Relaxed structures from a DFT study of B at the Σ13 (510)[001] symmetric tilt grain boundary in bcc W

They can include metastable forms and reference structures, such as a clean host or a free molecule. Learned potentials proposed many of the starting structures, and made any amorphous part.

A bicrystal and its third vector (BW126), relaxed in r2SCAN:
127
Lattice="4.7535 8.0794 0.0003 -4.7535 8.0794 -0.0003 0.0015 0 26.6807" pbc="T T T"
W -0.793 2.782 0
W -0.792 5.998 0
W 2.377 5.998 0
W -2.376 10.861 0
W 0.793 10.863 0
W 0.793 14.077 0
W -2.376 7.828 1.286
W 0.793 7.826 1.287
W 3.961 7.828 1.286
W -2.377 4.607 1.628
W 0.793 4.607 1.627
W -0.792 12.687 1.628
W 0.792 1.618 2.254
W -0.791 9.699 2.253
W 2.376 9.699 2.253
W -0.792 6.506 3.002
W 2.377 6.506 3.002
W 0.793 14.584 3.002
W -0.792 3.417 3.508
W -2.377 11.497 3.508
W 0.792 11.496 3.51
W -2.377 8.413 4.216
W 0.792 8.413 4.216
W 3.961 8.413 4.216
W -2.377 5.273 4.795
W 0.792 5.273 4.793
W -0.792 13.352 4.796
W 0.792 2.184 5.399
W -0.792 10.263 5.399
W 2.377 10.263 5.399
W -3.961 7.145 6.045
W -0.792 7.145 6.045
W 2.377 7.144 6.045
W -0.792 4.039 6.661
W 2.377 4.039 6.661
W 0.792 12.118 6.66
W -2.377 9.013 7.278
W 0.792 9.012 7.277
W 3.962 9.013 7.278
W -2.377 5.894 7.922
W 0.793 5.893 7.917
W -0.791 13.974 7.922
W 0.793 2.807 8.526
W -0.793 10.885 8.525
W 2.378 10.885 8.525
W -3.961 7.744 9.108
W -0.796 7.748 9.106
W 2.381 7.748 9.106
W -0.798 4.659 9.814
W 2.383 4.659 9.814
W 0.793 12.731 9.816
W -0.785 1.583 10.322
W 0.792 9.648 10.321
W -2.384 9.662 10.322
W 0.793 6.46 11.036
W -2.383 6.464 11.066
W -0.786 14.543 11.066
W 0.793 3.484 11.697
W -0.788 11.543 11.697
W 2.374 11.543 11.698
W -0.794 8.328 12.038
W 2.379 8.329 12.037
W -3.963 8.344 12.052
W -0.792 2.096 13.34
W -0.793 5.362 13.344
W 2.38 5.361 13.339
B 0.794 7.112 13.34
W -2.374 10.175 13.34
W 0.794 10.16 13.34
W 0.794 13.356 13.34
W -3.957 8.344 14.628
W -0.791 8.329 14.643
W 2.381 8.328 14.642
W 0.795 3.484 14.983
W -0.786 11.543 14.983
W 2.376 11.542 14.983
W -2.38 6.464 15.614
W 0.795 6.461 15.644
W -0.782 14.544 15.614
W -0.782 1.582 16.358
W 0.795 9.648 16.359
W -2.381 9.662 16.358
W -0.795 4.659 16.867
W 2.386 4.659 16.867
W 0.795 12.731 16.864
W -3.958 7.744 17.572
W -0.793 7.748 17.575
W 2.384 7.748 17.575
W 0.795 2.807 18.155
W -0.79 10.885 18.156
W 2.38 10.885 18.155
W -2.374 5.894 18.758
W 0.795 5.893 18.763
W -0.788 13.974 18.759
W -2.374 9.013 19.402
W 0.795 9.012 19.403
W 3.965 9.013 19.402
W -0.789 4.039 20.02
W -2.373 12.119 20.02
W 0.795 12.118 20.02
W -3.958 7.145 20.635
W -0.789 7.144 20.635
W 2.38 7.144 20.635
W 0.795 2.184 21.282
W -0.789 10.263 21.282
W 2.38 10.263 21.282
W -2.374 5.273 21.885
W 0.795 5.273 21.888
W -0.789 13.352 21.885
W -2.374 8.413 22.464
W 0.795 8.413 22.464
W 3.964 8.413 22.464
W -0.789 3.417 23.172
W -2.374 11.496 23.172
W 0.795 11.496 23.17
W -0.79 6.506 23.678
W 2.38 6.506 23.679
W 0.795 14.584 23.679
W 0.795 1.618 24.426
W -0.789 9.699 24.428
W 2.379 9.699 24.428
W -2.374 4.607 25.052
W 0.795 4.606 25.053
W -0.789 12.686 25.052
W -2.373 7.828 25.394
W 0.795 7.826 25.394
W 3.964 7.827 25.395

A bicrystal and its third vector (W126), relaxed in r2SCAN:
126
Lattice="4.7535 8.0794 0 -4.7535 8.0794 0 0 0 26.6446" pbc="T T T"
W -0.792 2.781 0
W -0.792 5.997 0
W 2.377 5.997 0
W -2.377 10.861 0
W 0.792 10.861 0
W 0.792 14.076 0
W -2.377 7.825 1.287
W 0.792 7.825 1.287
W 3.961 7.825 1.287
W -2.377 4.605 1.629
W 0.792 4.605 1.629
W -0.792 12.684 1.629
W 0.792 1.617 2.254
W -0.792 9.696 2.254
W 2.377 9.696 2.254
W -0.792 6.505 3.002
W 2.377 6.505 3.002
W 0.792 14.584 3.002
W -0.792 3.417 3.51
W -2.377 11.496 3.51
W 0.792 11.496 3.51
W -2.377 8.413 4.218
W 0.792 8.413 4.218
W 3.961 8.413 4.218
W -2.377 5.273 4.795
W 0.792 5.273 4.795
W -0.792 13.353 4.795
W 0.792 2.185 5.4
W -0.792 10.264 5.4
W 2.377 10.264 5.4
W -3.961 7.145 6.045
W -0.792 7.145 6.045
W 2.377 7.145 6.045
W -0.792 4.04 6.661
W 2.377 4.04 6.661
W 0.792 12.119 6.661
W -2.377 9.014 7.277
W 0.792 9.014 7.277
W 3.961 9.014 7.277
W -2.377 5.895 7.922
W 0.792 5.895 7.922
W -0.792 13.974 7.922
W 0.792 2.806 8.527
W -0.792 10.885 8.527
W 2.377 10.885 8.527
W -3.961 7.746 9.105
W -0.792 7.746 9.105
W 2.377 7.746 9.105
W -0.792 4.662 9.812
W 2.377 4.662 9.812
W 0.792 12.742 9.812
W -0.792 1.575 10.32
W -2.377 9.654 10.32
W 0.792 9.654 10.32
W -2.377 6.463 11.068
W 0.792 6.463 11.068
W -0.792 14.542 11.068
W 0.792 3.475 11.694
W -0.792 11.554 11.694
W 2.377 11.554 11.694
W -3.961 8.334 12.035
W -0.792 8.334 12.035
W 2.377 8.334 12.035
W -0.792 2.083 13.322
W -0.792 5.298 13.322
W 2.377 5.298 13.322
W -2.377 10.162 13.322
W 0.792 10.162 13.322
W 0.792 13.377 13.322
W -3.961 8.334 14.609
W -0.792 8.334 14.609
W 2.377 8.334 14.609
W 0.792 3.475 14.951
W -0.792 11.554 14.951
W 2.377 11.554 14.951
W -2.377 6.463 15.576
W 0.792 6.463 15.576
W -0.792 14.542 15.576
W -0.792 1.575 16.324
W -2.377 9.654 16.324
W 0.792 9.654 16.324
W -0.792 4.662 16.832
W 2.377 4.662 16.832
W 0.792 12.742 16.832
W -3.961 7.746 17.54
W -0.792 7.746 17.54
W 2.377 7.746 17.54
W 0.792 2.806 18.117
W -0.792 10.885 18.117
W 2.377 10.885 18.117
W -2.377 5.895 18.722
W 0.792 5.895 18.722
W -0.792 13.974 18.722
W -2.377 9.014 19.367
W 0.792 9.014 19.367
W 3.961 9.014 19.367
W -0.792 4.04 19.983
W 2.377 4.04 19.983
W 0.792 12.119 19.983
W -3.961 7.145 20.6
W -0.792 7.145 20.6
W 2.377 7.145 20.6
W 0.792 2.185 21.244
W -0.792 10.264 21.244
W 2.377 10.264 21.244
W -2.377 5.273 21.849
W 0.792 5.273 21.849
W -0.792 13.353 21.849
W -2.377 8.413 22.427
W 0.792 8.413 22.427
W 3.961 8.413 22.427
W -0.792 3.417 23.134
W -2.377 11.496 23.134
W 0.792 11.496 23.134
W -0.792 6.505 23.643
W 2.377 6.505 23.643
W 0.792 14.584 23.643
W 0.792 1.617 24.39
W -0.792 9.696 24.39
W 2.377 9.696 24.39
W -2.377 4.605 25.016
W 0.792 4.605 25.016
W -0.792 12.684 25.016
W -2.377 7.825 25.357
W 0.792 7.825 25.357
W 3.961 7.825 25.357

A bicrystal and its third vector (BW42), relaxed in r2SCAN:
43
Lattice="3.169 0 -0.0001 -1.5845 8.0794 -0.0001 -0.001 -0.0004 26.7368" pbc="T T T"
W 2.379 2.786 -0.002
W -0.792 6.002 0.001
W 0.791 7.833 1.285
W 0.792 4.612 1.627
W 0.791 1.624 2.251
W -0.793 6.508 3.003
W 2.376 3.418 3.507
W 2.376 0.334 4.214
W 0.792 5.273 4.794
W 0.792 2.183 5.396
W -0.793 7.144 6.048
W 2.376 4.037 6.657
W 2.376 0.93 7.277
W 0.792 5.892 7.918
W 0.792 2.806 8.52
W -0.793 7.747 9.115
W -0.793 4.648 9.813
W 2.376 1.585 10.32
W 0.792 6.452 11.049
W 0.792 3.462 11.703
W 0.792 0.258 12.051
W 2.376 2.099 13.369
W -0.793 5.398 13.367
B 0.791 7.148 13.369
W 0.791 0.257 14.687
W 0.791 3.462 15.035
W 0.791 6.451 15.689
W 2.375 1.585 16.418
W -0.793 4.648 16.925
W -0.794 7.747 17.623
W 0.791 2.806 18.217
W 0.791 5.892 18.82
W 2.375 0.93 19.461
W 2.375 4.037 20.08
W -0.794 7.145 20.69
W 0.791 2.183 21.342
W 0.791 5.274 21.943
W 2.375 0.335 22.524
W 2.375 3.419 23.23
W -0.794 6.508 23.734
W 0.791 1.623 24.488
W 0.791 4.612 25.11
W 0.791 7.831 25.452

A bicrystal and its third vector (W42), relaxed in r2SCAN:
{"group": "Cmcm", "cell": {"a": 3.169, "b": 16.159, "c": 26.645}, "sites": [["W", "4b", 0, 0.5, 0], ["W", "4c", 0, 0.3788, 0.25], ["W", "4c", 0, 0.4222, 0.75], ["W", "8f", 0, 0.035, 0.6889], ["W", "8f", 0, 0.0764, 0.57], ["W", "8f", 0, 0.1148, 0.0473], ["W", "8f", 0, 0.1499, 0.1654], ["W", "8f", 0, 0.2343, 0.7017], ["W", "8f", 0, 0.2707, 0.5917], ["W", "8f", 0, 0.3078, 0.0231], ["W", "8f", 0, 0.3474, 0.1373], ["W", "8f", 0, 0.4615, 0.6183]]}
